Computed values

| Compound | Symmetry | Case | Method | Remark | Electron affinity [eV] |
|---|---|---|---|---|---|
| Cu2ZnSiSSe3 | Cm, monoclinic | (010) surface plane, 7.7 Å film | HSE06 | - | 3.78 |
| ScBN2 | P3m1, trigonal | (11-20) surface plane, 6.1 Å film | HLE17 | - | 2.03 |
| KZnP | P-6m2, hexagonal | (11-20) surface plane, 8.1 Å film | r²SCAN | - | 2.08 |
| KICl2 | C2/c | (001) surface, 8.7 Å film | r²SCAN | - | 3.93 |
| GaAl4PAs4 | Imm2, orthorhombic | (010) surface plane, 10.0 Å film | HSEsol | - | 4.34 |
| WMo2Se3Te3 | Cm, monoclinic | free-standing 2D crystal, 2 layers | MS0 | doubtful | 3.54 |
| In2AlAs2Sb | I-4m2, tetragonal | (100) surface plane, 4.3 Å film | SCAN+rVV10 | - | 3.65 |
| VPtSe4 | - | phosphorus at the selenium position (site 3 of 4) in a sheet, 12.5% P | HSE06 | - | 4.65 |